First-principles data

r2SCAN run on amorphous InGaZnO4 with a low mass density of 4.75 g cm⁻³, O atom (bonded to 1 In and 3 Zn at 1.98 to 2.15 Å), quenched structure 7, no defects (remark: such values missed their lab check; a learned potential made the glass; the sign means little, as η is near 1) finished: ¹⁷O NMR quadrupolar coupling parameter C_Q = -2.95 MHz, asymmetry parameter of the nuclear quadrupole interaction = 0.95